- Ba2Zn5Ge (Cmcm): r²SCAN field gradient Vzz (Ge) -5.49 ×10²¹ V/m², field gradient's asymmetry (Ge) 0.26, quadrupole coupling size (Ge) 26.0 MHz, highest NQR line (Ge) 4.32 MHz
- Sc4Pt5Ag (P4/mmm): r²SCAN field gradient Vzz (Ag) 8.74 ×10²¹ V/m², field gradient's asymmetry (Ag) 0.00